{"compound": "Ge₂Ni₈Zn", "space_group": "C2/m, monoclinic", "method": "DFT-r2SCAN", "reflectance (450 nm) [%]": 49, "reflectance (550 nm) [%]": 56, "reflectance (633 nm) [%]": 61, "reflectance (650 nm) [%]": 62}
{"compound": "As₂Ba₂OSr₂", "space_group": "I4/mmm, tetragonal", "method": "r2SCAN+rVV10 shifted to the HSE06 gap", "computed onset above band gap [eV]": 0.02, "onset of direct absorption at 10 per μm [eV]": 2.72, "direct absorption at 589 nm [per μm]": 5.3, "efficiency of an ideal solar cell 0.5 μm thick by direct absorption [%]": 31.7}
{"compound": "Pd3InSn2", "space_group": "Cmcm", "system": "119Sn Mössbauer spectrum", "method": "DFT-r2SCAN", "isomer shift against CaSnO3 or SnO2 (Sn) [mm/s]": 1.98, "quadrupole splitting (Sn) [mm/s]": -0.63, "field gradient Vzz (Sn) [×10²¹ V/m²]": 7.38, "field gradient's asymmetry (Sn)": 0.43}
{"compound": "B33 titanium nickelide", "space_group": "Cmcm, orthorhombic", "lab value": "TiNi (B2, Pm-3m): formation enthalpy -67 kJ/mol", "method": "DFT-r2SCAN", "formation energy [eV/atom]": -0.4}
{"compound": "LiMn2P3O10", "space_group": "P21/m", "method": "r2SCAN+U shifted to the HSE06 gap", "refractive index at long wavelengths": 1.65, "electronic permittivity": 2.72, "refractive index at 589 nm": 1.66, "birefringence at long wavelengths": 0.020, "birefringence at 589 nm": 0.021, "Abbe number": 71}
{"compound": "Ag₅GeY₆", "space_group": "Cmmm, orthorhombic", "method": "DFT-r2SCAN", "colour CIELAB (L*)": 72, "colour CIELAB (a*)": 2, "colour CIELAB (b*)": 7, "colour CIELAB (C*)": 8}
{"compound": "Co₂Ir₃", "space_group": "R3̄m, rhombohedral", "method": "DFT-r2SCAN", "plasma frequency [eV]": 6.48, "rms Fermi velocity [×10⁵ m/s]": 4.63, "resistivity times mean free path [×10⁻¹⁶ Ω m²]": 6.10, "lowest plasma frequency [eV]": 3.65, "highest plasma frequency [eV]": 7.51, "resistivity times mean free path along best axis [×10⁻¹⁶ Ω m²]": 4.68}
{"compound": "AuBr₄Sb", "space_group": "C2/c, monoclinic", "method": "r2SCAN+rVV10", "formation energy [eV/atom]": -0.4}
{"compound": "In₃Lu₅O", "space_group": "I4/mcm, tetragonal", "method": "DFT-r2SCAN", "unscreened plasma energy of free electrons [eV]": 1.64, "least unscreened plasma energy over polarisations [eV]": 1.53, "lowest plasmon [eV]": 13.54, "plasmonic quality −ε1/ε2 at 633 nm": 0.30, "sunlight absorbed by an opaque piece [%]": 43, "daylight through a 10 nm film [%]": 32}
{"compound": "Au₂Pd₂Zn₃", "space_group": "C2/m, monoclinic", "method": "DFT-r2SCAN", "mean Bader charge (Pd) [e]": -0.37, "mean Bader charge (Au) [e]": -0.44, "mean Bader charge (Zn) [e]": 0.55}
{"compound": "Mn₃Rh₂Se₈", "space_group": "C2/m, monoclinic", "method": "DFT-r2SCAN", "mean Bader basin volume (Mn) [Å³]": 11.0, "mean Bader basin volume (Rh) [Å³]": 15.4, "mean Bader basin volume (Se) [Å³]": 27.4}
{"compound": "In₂Se₂Te₂Zn", "space_group": "P1, triclinic", "method": "r2SCAN+rVV10", "gap slope with pressure [meV/GPa]": 39.4, "computed gap slope with log volume [eV]": -1.35, "computed least direct gap slope with log volume [eV]": -1.35, "hydrostatic bulk modulus [GPa]": 34.2}